Simulation summary

an SnS-type monolayer of Pb2SeTe (Pb and Se above, Pb and Te below), uniform polarization reversal at fixed lattice, s is the path length over all atoms / r2SCAN+rVV10 (remark: not checked against measurements) / energy at s = 0.06 Å relative to the initial state 1.2 meV per 4-atom cell / energy at s = 0.12 Å relative to the initial state 3.5 meV per 4-atom cell / energy at s = 0.19 Å relative to the initial state 5.2 meV per 4-atom cell / energy at s = 0.25 Å relative to the initial state 5.5 meV per 4-atom cell / energy at s = 0.32 Å relative to the initial state 5.5 meV per 4-atom cell / energy at s = 0.39 Å relative to the initial state 5.4 meV per 4-atom cell